First-principles data

## rhombohedral B2BiO6Y [R-3]
DFT-r2SCAN results
average discharge voltage to a 1.5 V cutoff vs. Li metal: 2.36 V
lithium storage capacity with a lower cutoff voltage of 1.5 V: 194 mAh/g
ΔV/V (Li half-cell, discharged to 1.5 V): 28 %
capacity fraction attributable to Bi if fully reduced: 100 %